DFT results

crystal; case; method; remark; energy of reaction for ligand uptake [eV]
fluorinated bixbyite Y2O3(111), with 3.1 F per nm²; reaction Y* + F* + HNMe2(g) → Y(NMe2)* + HF(g) at a top Y atom (originally bonded to 3 O and 3 F), 1.94 nm² cell; RPBE//r2SCAN+rVV10; not checked against measurements; 2.60
fluorinated α-Al2O3(0001) with 10.2 F/nm²; reaction Al(CF3COO)* + F* + CF3COOH(g) → Al(CF3COO)2* + HF(g) at a top Al atom (originally bonded to 3 F and 3 O), 1.37 nm² cell of a rebuilt version of the surface; rev-vdW-DF2//r2SCAN+rVV10; "not checked against measurements; the surface has many rebuilt forms, and lower ones may exist"; -0.20
SnF4 surface with (001) orientation; reaction Sn* + F* + CF3COOH(g) → Sn(CF3COO)* + HF(g) at a top Sn atom (originally bonded to 6 F), 1.65 nm² surface cell; ωB97M-V//r2SCAN+rVV10; not checked against measurements; 0.05
clean CoO(100) slab; reaction CoCl2(py)* + pyridine(g) → CoCl2(py)2* (py = pyridine) at a top Co atom (originally bonded to 5 O), 1.42 nm² surface cell; rev-vdW-DF2//r2SCAN+rVV10; "not checked against measurements; a state may be metastable; its electronic state is in doubt"; -0.51
α-AlF3 (11-20); reaction AlI* + F* + SiI4(g) → AlI2* + SiFI3(g) at a top Al atom (originally bonded to 5 F), 1.39 nm² surface cell; r2SCAN+rVV10; "not checked against measurements; a state may be metastable"; 0.36
clean rutile SnO2(110) surface; reaction Sn(dmae)2* + Hdmae(g) → Sn(dmae)3* + H* (on O) (dmae = 2-dimethylaminoethoxide) at a top Sn atom (originally bonded to 5 O), 1.29 nm² surface cell; RPBE//r2SCAN+rVV10; "not checked against measurements; a state may be metastable; crowded by its periodic images; sensitive to the slab's thickness; the last uptake includes an O atom's return to its site"; -1.17
LaF3 surface with (0001) orientation; reaction La(CF3COO)2* + F* + CF3COOH(g) → La(CF3COO)3* + HF(g) at a top La atom (originally bonded to 9 F), 1.33 nm² surface cell; r2SCAN+rVV10; not checked against measurements; -0.31
ZnF2 surface with (101) orientation; reaction Zn* + F* + SiCl4(g) → ZnCl* + SiFCl3(g) at a top Zn atom (originally bonded to 5 F), 1.32 nm² surface cell; rev-vdW-DF2//r2SCAN+rVV10; not checked against measurements; -0.87
BaF2(111); reaction Ba(OCH3)* + F* + Si(CH3)3(OCH3)(g) → Ba(OCH3)2* + SiF(CH3)3(g) at a top Ba atom (originally bonded to 7 F), 1.48 nm² cell; RPBE//r2SCAN+rVV10; not checked against measurements; 0.47
β-PbF2(111); reaction Pb(NMe2)* + F* + HNMe2(g) → Pb(NMe2)2* + HF(g) at a top Pb atom (originally bonded to 7 F), 1.35 nm² cell; RPBE//r2SCAN+rVV10; "not checked against measurements; may include a rearrangement of the surface"; 2.07
chlorinated m-HfO2(-111), Cl areal density 9.2 × 10¹⁴ cm⁻²; reaction Hf(CF3COO)2* + Cl* + CF3COOH(g) → Hf(CF3COO)3* + HCl(g) at a top Hf atom (originally bonded to 4 O and 3 Cl), 1.31 nm² surface cell; r2SCAN+rVV10; "not checked against measurements; includes the strain of a crowded layer; may include a rearrangement of the surface"; -0.53
amorphous ZrF4; reaction Zr(NMe2)2* + F* + HNMe2(g) → Zr(NMe2)3* + HF(g) at a top Zr atom (originally bonded to 6 F), 1.39 nm² cell; r2SCAN+rVV10; "not checked against measurements; a state may be metastable; one site of one small amorphous model"; 1.31
fluorinated m-ZrO2(-111) with 18.0 F/nm²; "reaction Zr(THF)* + THF(g) → Zr(THF)2* at a top Zr atom (originally bonded to 6 F; already out on the surface, 6.4 Å from its lattice site), 1.33 nm² cell of a rebuilt version of the surface"; HSE06-D3(BJ)//r2SCAN+rVV10; "not checked against measurements; includes a rearrangement of the surface; the last uptake includes an O atom's return to its site; the surface has many rebuilt forms, and lower ones may exist; the surface is metastable, as it has a lower form"; -1.54
MnCl2 surface with (10-14) orientation; reaction MnH* + Cl* + H2(g) → MnH2* + HCl(g) at a top Mn atom (originally bonded to 5 Cl), 1.58 nm² surface cell; rev-vdW-DF2//r2SCAN+rVV10; "not checked against measurements; a state may be metastable"; 1.89
GaF3(01-12) with one added GaF3 unit; reaction GaI2* + F* + HI(g) → GaI3* + HF(g) at the added Ga atom (originally bonded to 6 F), 2.01 nm² surface cell; rev-vdW-DF2//r2SCAN+rVV10; "not checked against measurements; a state may be metastable"; -0.15
CoF2 surface with (110) orientation; reaction Co(acac)* + F* + Sn(acac)2(g) → Co(acac)2* + SnF(acac)(g) at a top Co atom (originally bonded to 5 F), 1.25 nm² surface cell; RPBE//r2SCAN+rVV10; "not checked against measurements; crowded by its periodic images; its electronic state is in doubt"; 1.40
clean NiO(100) slab; reaction NiCl2(PMe3)* + PMe3(g) → NiCl2(PMe3)2* at a top Ni atom (originally bonded to 5 O), 1.38 nm² surface cell; RPBE//r2SCAN+rVV10; not checked against measurements; 0.02
CuCl surface with (110) orientation; reaction Cu* + THF(g) → Cu(THF)* at a top Cu atom (originally bonded to 3 Cl), 1.60 nm² surface cell; HSE06-D3(BJ)//r2SCAN+rVV10; "not checked against measurements; the whole slab distorted, so it may not be the real surface"; -0.92
clean (111) surface of bixbyite Sc2O3; reaction Sc(acac)* + Hacac(g) → Sc(acac)2* + H* (on O) at a top Sc atom (originally bonded to 5 O), 1.67 nm² surface cell; ωB97M-V//r2SCAN+rVV10; "not checked against measurements; a state may be metastable"; -1.67
ScF3(100) surface at a six-coordinate site; reaction Sc* + F* + Si(CH3)3(OCH3)(g) → Sc(OCH3)* + SiF(CH3)3(g) at a top Sc atom (originally bonded to 6 F), 1.62 nm² surface cell; ωB97M-V//r2SCAN+rVV10; not checked against measurements; -0.25
LaCl3 surface with (10-10) orientation; reaction La(Me2amd)2* + Cl* + H(Me2amd)(g) → La(Me2amd)3* + HCl(g) (Me2amd = N,N'-dimethylacetamidinate) at a top La atom (originally bonded to 8 Cl), 1.96 nm² surface cell; r2SCAN+rVV10; "not checked against measurements; a state may be metastable"; 1.33
δ-ZnCl2(100) surface; reaction Zn* + Cl* + H2O(g) → Zn(OH)* + HCl(g) at a top Zn atom (originally bonded to 4 Cl), 1.82 nm² surface cell; r2SCAN+rVV10; not checked against measurements; 0.38
HfF4 surface with (-111) orientation; reaction Hf(acac)* + F* + Sn(acac)2(g) → Hf(acac)2* + SnF(acac)(g) at a top Hf atom (originally bonded to 6 F), 1.78 nm² surface cell; rev-vdW-DF2//r2SCAN+rVV10; not checked against measurements; -0.57
clean (010) facet of β-Ga2O3; reaction Ga(SCH3)* + CH3SH(g) → Ga(SCH3)2* + H* (on O) at a top Ga atom (originally bonded to 3 O), 1.37 nm² surface cell; r2SCAN+rVV10; "not checked against measurements; a state may be metastable; the surface is metastable, as it has a lower form"; -2.73